Computed values

CMn2RuZn [P4/mmm] was studied in DFT (LDA) (remark: not the ground state), where its calculated band-gap energy equals 0.00 eV. Within hybrid DFT (HSE06), Ag4Ba2Bi4CaSr [C2/m] is found to have a near-Fermi-level density of states (DOS, window half-width ≈ 0.4 eV) of 0.033 states/eV per atom. Ag6GeO8S [I4_1/amd] (biaxial ε∥ = -1%, (001) plane) was studied in DFT (PBEsol), where its strain energy equals 0.888 meV/atom and its avg. in-plane stress (+ = tension) equals -0.895 GPa. I2NbS [C2] was studied in DFT (PBEsol) (remark: doubtful), where its average electron effective mass equals 0.57 m0. Within MACE-MPA-0 (machine-learned potential), Al4CuRu3 [P2/m] is found to have an average volume per atom of 13.7 Å^3/atom. La4PdO7 [C2/m] (-0.5% uniaxial strain along [001]) was studied in PET-OMAD-S (machine-learned potential), where its strain energy equals 0.177 meV/atom and its tension-positive uniaxial stress equals -0.757 GPa. Cd2MgTe3 [Cm] (fixed MgZn2Te3 cell) was studied in DFT (r2SCAN), where its G_Hill equals 9.53 GPa, its VRH-averaged elastic modulus E equals 27.36 GPa, its Poisson's ratio (Voigt–Reuss–Hill average) equals 0.435, its longitudinal wave velocity of the polycrystalline aggregate equals 3.790 km s⁻¹ and its shear sound speed (polycrystalline) equals 1.284 km s⁻¹. Within PET-OMat-S (machine-learned potential), As4Cd2InV [I-4] (biaxial ε∥ = +0.75%, (001) plane) is found to have a strain energy of 0.488 meV/atom and an avg. in-plane stress (+ = tension) of 0.369 GPa. Within DFT (r2SCAN), FeGaNV2 [P4/mmm] is found to have an average volume per atom of 11.7 Å^3/atom. Within hybrid DFT (HSE06), orthorhombic Cu2Se4SiZn (biaxial ε∥ = -1%, (010) plane) is found to have a calculated band-gap energy of 1.78 eV. In the lab, unstrained Cu2Se4SiZn (orthorhombic, wurtzite-derived, Pmn21) shows a band gap of 2.2 eV. Within SCAN0, MgPbSnTe3 [Imm2] (biaxial ε∥ = +3%, (100) plane) is found to have a calculated band-gap energy of 1.01 eV. CoPdPt2Sc4 [R-3m] was studied in DFT (r2SCAN), where its ΔHf equals -0.97 eV/atom.